Computed values

Task: estimate the r²SCAN+rVV10 result for a (010)-oriented surface of La2CuScTe5 [Cmc2_1] (Te-terminated, with ScTe beneath, from the bulk band edges).
Answer: electron affinity 4.48 eV

Task: estimate the r²SCAN with HSE06 band edges result for chlorine incorporated on the oxygen sublattice in Ca11Al14O32 [C2] (Wyckoff 4c, x = 0.22, y = 0.3, z = 0.63) (remark: further charges may be stable).
Answer: emission width at 300 K (hole capture at charge -1) 0.70 eV

Task: estimate the r²SCAN+U result for the (100) surface of Mg4W2O9 [C2/c] (ending in Mg2O over 2 O and W2O2).
Answer: calculated gap at face 1.56 eV

Q: What does r²SCAN+U give for a (001)-oriented surface of MgTi14O25 [C2/c] (terminated by 5 O, with Ti5O5 beneath and, on the other side, MgTi4O5-terminated, with 5 O beneath)?
A: The mean surface energy is 1.13 J/m², the filled surface states above valence top is 0.16 eV and the mean tensile surface stress averaged over directions is 0.2 N/m.

Q: What does r2SCAN meta-GGA give for a (001)-oriented surface of laurionite (lead hydroxychloride) (Cl-terminated, with H beneath)?
A: The empty surface states below conduction bottom is 0.12 eV and the tensile surface stress averaged over directions is 0.1 N/m.

Q: What does r2SCAN meta-GGA give for a (001)-oriented surface of potassium tetraamidozincate [P-1] (H-terminated, with H beneath)?
A: The calculated gap at face is 2.44 eV.

Q: What does HSE06 hybrid DFT give for an oxygen vacancy in xenotime yttrium phosphate (remark: further charges may be stable)?
A: The transition level above valence band (+2/0) is 2.96 eV, the transition level below conduction band (+2/0) is 4.86 eV, the transition level above valence band (0/-1) is 6.95 eV and the transition level below conduction band (0/-1) is 0.87 eV.

Q: What does r²SCAN+rVV10 with HSE06 band edges give for a cadmium vacancy in Hg3CdS4 [Pmn2_1] (optimal growth conditions for forming the defect)?
A: The formation energy with Fermi level in mid gap is 1.32 eV.

Task: estimate the r²SCAN with HSE06 band edges result for nitrogen incorporated on the oxygen sublattice in cadmium arsenate [P2_1/c] (Wyckoff position 4e (0.08, 0.57, 0.67), at the chemical potential limit most favorable to the defect) (remark: further charges may be stable).
Answer: formation energy with Fermi level in mid gap 3.61 eV

Q: What does HSE06 hybrid DFT give for a (001)-oriented surface of vanadium pentafluoride [Pnma] (terminated by half a plane of F, with F beneath, from the bulk band edges)?
A: The ionization potential is 12.02 eV.

Q: What does r²SCAN+rVV10 with HSE06 band edges give for potassium incorporated on the barium sublattice in Ba3TiS5 [I4/mcm] (Wyck. 8h, x/a = 0.16, y/b = 0.66, z/c = 0)?
A: The emission width at 300 K (electron capture at charge 0) is 0.30 eV.

Task: estimate the r²SCAN+U result for a (100)-oriented surface of BaFeF4 [Cmc2_1] (terminated by half a plane of BaFeF4, with BaFeF4 beneath).
Answer: surface energy 0.60 J/m²

Task: estimate the r²SCAN+rVV10 result for a (101)-oriented surface of MgZnTe2 [I-42d] (terminated by half a plane of Te, with Mg beneath, from the bulk band edges).
Answer: electron affinity 3.49 eV

Q: What does r²SCAN with HSE06 band edges give for a native oxygen interstitial in Sc6WO12 [R-3]?
A: The zero phonon line (electron capture at charge +1) is 3.53 eV, the relaxation energy (electron capture at charge +1) is 0.98 eV, the mean phonon energy (electron capture at charge +1) is 63 meV, the lower bound on the Huang Rhys factor (electron capture at charge +1) is 15.5, the classical barrier to nonradiative capture (electron capture at charge +1) is 1.67 eV and the emission peak if radiative (electron capture at charge +1) is 2.56 eV.

Q: What does PBE0 give for a defect pair of niobium incorporated on the zirconium sublattice and a native oxygen interstitial in monoclinic zirconia (remark: Nb_Zr–O_i(+1) is lower with its parts further apart)?
A: The transition level above valence band (+2/+1) is 1.38 eV and the transition level above valence band (+1/-1) is 2.51 eV.

Q: What does DD-RSH-CAM give for thallium incorporated on the lead sublattice in PbAs2O6 [P-31m]?
A: The transition level above valence band (+1/0) is 1.43 eV, the transition level below conduction band (+1/0) is 3.53 eV, the transition level above valence band (0/-1) is 2.02 eV and the transition level below conduction band (0/-1) is 2.93 eV.

Task: estimate the r²SCAN with HSE06 band edges result for N on C's site in 24R-SiC [R3m] (site 3a at 0 0 0.11, in the growth that favours it most).
Answer: formation energy with Fermi level in mid gap -0.02 eV

Task: estimate the r2SCAN meta-GGA result for Sc2AsSe [R-3m].
Answer: volume 20.5 Å³ per atom

Q: What does r²SCAN with HSE06 band edges give for silicon at an interstitial site in α-alumina (optimal growth conditions for forming the defect)?
A: The formation energy with Fermi level in mid gap is 6.51 eV.

Q: What does r2SCAN meta-GGA give for a (10-10)-oriented surface of lanthanum dioxymonocyanamide [P-3m1] (terminated by half a plane of CN2, with LaO beneath)?
A: The filled surface states above valence top is 0.68 eV, the empty surface states below conduction bottom is 0.34 eV and the tensile surface stress averaged over directions is 0.0 N/m.

Task: estimate the r²SCAN+U result for a randomly substituted solid solution of CaCu3MnTi3O12 [Im-3].
Answer: mixing energy -0.9 meV/atom, interaction parameter -0.024 eV per shared site, net spin moment 0.00 μB/atom, density 5.21 g/cm³ and volume above Vegard's law 0.0 %

Q: What does HSE06 hybrid DFT give for B on Be's site in wurtzite BeO [P63mc] (remark: shallow levels aren't counted)?
A: The highest stable charge is 1 e.

Q: What does r²SCAN with HSE06 band edges give for hydrogen at an interstitial site in cesium hexafluorobismuthate [R-3] (optimal growth conditions for forming the defect)?
A: The formation energy with Fermi level at valence band top (charge +1) is -2.32 eV, the formation energy with Fermi level at valence band top (charge 0) is 1.26 eV and the formation energy with Fermi level at valence band top (charge -1) is 5.92 eV.

Q: What does r2SCAN meta-GGA give for the (011) surface of Y4PtS2 [Cmcm] (ending in Y (out of YS) over S (out of YS) and Y)?
A: The outer atoms move out from slab middle (Y) is -0.30 Å.